Simulation summary

detailed balance with unit sticking on rev-vdW-DF2 gives adsorbed HCp on the (110) surface of IrAl terminated by both aluminum and iridium (remark: this method missed its lab check on binding energies) a log10 of the desorption rate constant in s⁻¹ at 200 °C of -2.9, a log10 of the desorption rate constant in s⁻¹ at 300 °C of 0.8 and a log10 of the desorption rate constant in s⁻¹ at 400 °C of 3.4.

HSE06 ΔSCF predicts that a Si atom (bonded to 3 O at 1.61 to 1.64 Å and 1 C at 1.87 Å; 3.8 Å from the defect's centre; 1.2 Å into the amorphous SiO2 from the interface at the C face (000-1) of 4H-SiC) at interstitial H (charge +1; at the interface at the C face (000-1) of 4H-SiC) in a stack of SiO2/4H-SiC (polar faces) (remark: atoms' shifts narrowly missed their lab check; one small model of the interface; the frozen core made Si's shifts 12% too large in test molecules) has a Si 2p CLS vs. the same atom with the defect absent of 0.59 eV.

HSE06 on r²SCAN geometries predicts that an In atom (neighbours O at 2.06, 2.12, 2.15, 2.17, 2.17 and 2.27 Å; nearest metal In at 3.11 Å; 3.91 Å from the defect) at an O vacancy (charge +1; the missing O was bonded to 1 In and 3 Zn; nearest metals Zn at 1.8 Å, In at 2.0 Å, Zn at 2.5 Å, Zn at 2.8 Å and Zn at 3.7 Å) in amorphous phase of In-Ga-Zn-O with 5:1:6 cation stoichiometry (remark: a learned potential made the glass; it may ionize in a larger cell; this form is never the stable one in HSE06) has a s contribution to the local spin moment in the PAW sphere of 0.001 electrons, a p spin population ρ_p inside the atom's PAW sphere of 0.001 electrons and a spin-up minus spin-down d occupation in the atom's PAW sphere of 0.001 electrons.

LAK on r²SCAN geometries predicts that an In atom (bonded to 6 O; 3.44 Å from the defect) at interstitial H (charge +1; as a hydroxyl; nearest metals Zn at 2.5 Å, Ga at 2.5 Å, In at 2.6 Å, In at 3.4 Å and In at 3.4 Å) in amorphous form of InGaZnO4 (remark: such values missed their lab check, which had only other elements; a learned potential made the glass) has a ¹¹⁵In quadrupolar coupling constant C_Q of 301 MHz.

ωB97X-D3(BJ) gives gaseous CoHCl2⁻ (quartet, anion of: dichlorohydridocobalt) a net Hirshfeld charge on the Co atom of 0.13 e, a net Hirshfeld charge on the H atom of -0.22 e, a Hirshfeld atomic charge of each Cl of -0.45 e, a Hirshfeld spin population on the Co atom of 2.72, a Hirshfeld spin population on the H atom of 0.09 and a Hirshfeld spin population on each Cl atom of 0.10.

r²SCAN + T-matrix and Boltzmann transport predicts that oxygen-site nitrogen (N(O)) in beta-Ga2O3 (C2/m, no. 12) (3-fold O site (2 tetrahedral Ga neighbors), q = -1, without phonon–carrier scattering, n_def = 1e20 cm⁻³, isotropic average) (remark: this method missed its lab check on dopants that give free carriers; the defect's scattering is probably a little low; probably a little high, from the phonon mesh) has a reduction in lattice thermal conductivity at 300 K of 3.4 % and an increase in inverse thermal conductivity at 300 K of 1.9 m K/kW.

r2SCAN gives a free-standing 0.67 nm thick (110) film of Mo (Im-3m) (3 atomic layers, with 7.1 H atoms/nm² adsorbed in an ordered layer on the top face, 300 K, current along [001]) (remark: not checked against measurements) a width-normalized ballistic conductance of 10.9 G₀/nm, a ballistic electrical conductance divided by cross-section area of 1.26 ×10¹⁵ S/m², a per-area ballistic conductance ratio (G/A)/(G/A)_bulk of 1.02, a σ/σ_bulk in the constant relaxation time approximation with τ = τ_bulk of 0.676 and a ballistic conductance ratio G/G_clean (same crystallographic direction) of 0.847.

scalar-relativistic ωB97M-V predicts that an isolated N⁰–Ni⁰ atom pair (lowest-energy electronic solution found, classical scattering integral over the repulsive part of the pair potential, energy as E_CM) (remark: not checked against measurements) has a σ_MT(E = 100 eV) of 1.89 Å², a σ_MT(E = 300 eV) of 1.11 Å², a σ_MT(E = 1000 eV) of 0.557 Å² and a σ_MT(E = 3000 eV) of 0.237 Å².

ωB97M-V/SMD//B3LYP-D4 with no outer waters predicts that the aqueous conversion of [LaF3(H2O)5] (distorted dodecahedral, singlet) to [LaF3(H2O)2] (square pyramidal, singlet) (water gained or lost referenced to the liquid) (remark: not checked against measurements) has a standard Gibbs free energy change at 25 °C of -17.0 kJ/mol.

LDA predicts that 6.25 cat.% Sr-doped monoclinic (P21/c) ZrO2 with charge-compensating vacancies on 3.12% of the oxygen sites and the dopants filling consecutive cation planes perpendicular to the c axis of the polar phase (relaxed lattice, Zr30Sr2O62 simulation cell) (remark: not checked against measurements) has a smallest pseudocubic lattice constant of 5.132 Å, an intermediate-length cell edge in the pseudocubic setting of 5.185 Å and a longest edge of the pseudocubic cell of 5.256 Å.

r²SCAN + a Boltzmann size-effect model gives fluorite-type CoSi2 ((110)-oriented single crystal, current direction [1-10], completely diffuse boundary scattering at the surfaces) (remark: not checked against measurements; its bulk resistivity comes from a calculation that missed its lab check) a thin-film resistivity at 295 K and 5 nm thickness of 17.5 μΩ cm, a thin-film resistivity at 295 K and 10 nm thickness of 13.2 μΩ cm and a thin-film resistivity at 295 K and 20 nm thickness of 10.9 μΩ cm.

HSE06 gives HfI3 (P6_3/mcm, no. 193) (after r2SCAN structural relaxation) (remark: without dispersion, so weakly bound layers or chains may lie too far apart; this method found a gap on its coarse mesh, which may be false) a ⟨v_F⟩ of 10.6 ×10⁵ m/s.

LAK on r²SCAN geometries predicts that a Zn atom (bonded to 5 O; 3.73 Å from the defect) at an O vacancy (charge +2; the missing O was bonded to 2 Ga and 1 Zn; nearest metals Zn at 2.0 Å, Ga at 2.2 Å, Ga at 2.3 Å, Ga at 2.5 Å and Ga at 3.3 Å) in amorphous phase of In-Ga-Zn-O with 2:1:1 cation stoichiometry (remark: such values missed their lab check; a learned potential made the glass) has a C_Q (e²qQ/h) of ⁶⁷Zn of -21.8 MHz.

HSE06 on r²SCAN geometries gives an O atom (bonded to 3 Ga at 1.82 to 2.06 Å) in amorphous phase of In-Ga-Zn-O with 1:2:1 cation stoichiometry (pristine, quenched model 3) (remark: such values missed their lab check; a learned potential made the glass) a ¹⁷O quadrupole coupling constant (C_Q) of 5.50 MHz.

r2SCAN predicts that ZrNiGa (P-62m) (remark: not checked against measurements; the lattice has imaginary phonons at 295 K in one or more functionals) has a Zr s contribution to the projected density of states at the Fermi level of 3 %, a percentage Zr p character of the projected density of states at the Fermi level of 3 %, a Zr-d fraction of the projected DOS at the Fermi energy of 45 %, a Ni s contribution to the projected density of states at the Fermi level of 1 %, a percentage Ni p character of the projected density of states at the Fermi level of 4 % and a Ni-d fraction of the projected DOS at the Fermi energy of 28 %.

HSE06 on r²SCAN+rVV10 geometries gives wurtzite Al0.67Sc0.33N with 8.33% La on the cation sublattice (Al28Sc16La4N48 SQS (one configuration), (0001) film strained biaxially by -2%, homogeneous +P to -P or reverse switching through the layered hexagonal structure) a theoretical band-gap energy (at the transition state) of 2.2 eV.